Simulation summary

## PbMgSe2 (Pmn2_1)
B3PW91 results
theoretical Eg: 2.08 eV

## Al4S4TeSe (Cm)
r²SCAN results
theoretical Eg: 1.26 eV

## chalcopyrite ZnSiP2 (I-42d), +0.8% uniaxial strain along [100]
HSE06 results
theoretical Eg: 2.00 eV
measured: unstrained ZnSiP2 (I-42d): band gap = 2.13 eV (77 K, pseudodirect, possibly indirect or defect-related; E perpendicular to c, absorption)

## MnFeIr2 (I-4m2)
r²SCAN results
theoretical Eg: 0.00 eV

## BaTa2Se6 (P-31m)
HSE12s results
theoretical Eg: 1.76 eV

## Ag2GeTe2Se (Cmc2_1)
evGW0@r²SCAN results
theoretical Eg: 0.55 eV

## magnesite (MgCO3), +1.5% equibiaxial strain in (0001)
HSE06@PBE results
theoretical Eg: 7.23 eV

## CN2OS2 (P2_12_12_1), at p = 2 GPa
LDA results
theoretical Eg: 2.04 eV

## PdK2H6 (Fm-3m), at the lattice parameters of Rb2PdH6
PBEsol results
theoretical Eg: 3.48 eV

## RbCs3Se2 (P-4m2), at p = 0.5 GPa
HSEsol results
theoretical Eg: 2.53 eV

## PtKO6I (P312), -0.75% equibiaxial strain in (11-20)
r²SCAN+D3(BJ) results
theoretical Eg: 2.62 eV

## CaMo2O4 (I41/amd), +3.6% uniaxial strain along [100], other dimensions held
AM05 results
theoretical Eg: 0.00 eV

## CuF3 (P6_322)
HISS results
theoretical Eg: 0.00 eV

## SnSe2 (P2_1)
WC results
theoretical Eg: 0.78 eV
measured: SnSe2 (phase not stated): band gap = 1.0 eV (single crystal, indirect, forbidden transitions, optical absorption)

## AuRb4Cl3 (Cmmm)
r²SCAN0 results
theoretical Eg: 4.94 eV

## tetragonal TiPbO3, uniaxial strain ∥ [100]: +1%
DD-r²SCANH results
theoretical Eg: 3.36 eV